Within r2SCAN, Mg<sub>5</sub>O<sub>4</sub>Te (P-42<sub>1</sub>m, No. 113) is found to have a mean time between polar phonon emissions by a hot electron of 7.7 fs, a hot-electron cooling rate −dE/dt from polar LO-phonon emission of 8.301 eV/ps, an eff. mass of a hot conduction-band electron of 0.315 m_e and an inverse effective dielectric constant (1/ε<sub>∞</sub> − 1/ε_0) for carrier cooling of 0.1124.